Within r²SCAN+rVV10 with HSE06 band edges, P63mc InN(10-10) on Cmcm InVO4(011) is found to have a valence offset (film less substrate) of 3.07 eV and a conduction offset (film less substrate) of -0.895 eV.

Within r²SCAN+rVV10 with HSE06 band edges, the 2D heterostructure SiH/HfNCl is found to have an electron barrier from the lower sheet into the upper of 1.44 eV.

the NbIr3(100) [Pm-3m]/CdO(100) [Fm-3m] interface was studied in r²SCAN+rVV10, where its shortest distance across equals 1.93 Å and its interface dipole equals 1.55 eV.

Ir(111) on SnO2-ended BaSnO3(001) (cubic perovskite structure) was studied in r²SCAN+rVV10 with HSE06 band edges, where its electron barrier equals 0.253 eV.

tetragonal Fe5Co4Al (space group No. 129) was studied in DFT (r2SCAN), where its bulk modulus equals 195 GPa.

Within DFT (r2SCAN), TiTa2GeC2 (space group P63/mmc) is found to have an energy of formation of -0.70 eV per atom.

Within r²SCAN+rVV10, trigonal Ta6CN2 (space group No. 162) (partner: Cu(111)) is found to have a work of adhesion to Cu(111) by r2SCAN+rVV10 of 4.44 J/m².

R-3m CuAlO2(01-12) on F-43m SiGe(110) was studied in r²SCAN+rVV10 with HSE06 band edges, where its valence offset (film less substrate) equals -1.47 eV and its conduction offset (film less substrate) equals 1.02 eV.

Within r²SCAN+rVV10 with HSE06 band edges, the 2D heterostructure BiOI/TeO2 is found to have an electron barrier from the lower sheet into the upper of -1.84 eV.

Within r²SCAN+rVV10, the Ni(001)/zircon-structured ZrSiO4(100) interface is found to have a spacing of 1.64 Å.

the InGaSb (In content 12.5%)/AlAsSb (Sb content 62.5%) heterojunction, pseudomorphic on In0.75Ga0.25As(001) was studied in HSE06 + SOC, where its electron barrier from the first layer into the second equals 0.161 eV, its hole barrier from the first layer into the second equals 0.797 eV, its calculated first layer's gap equals 0.531 eV and its calculated second layer's gap equals 1.49 eV.

Within DFT (r2SCAN), trigonal BaCuSi2BS7 (space group No. 144) is found to have a strain at the best simple match to GaAs(111) that keeps its symmetry of 0.1 %.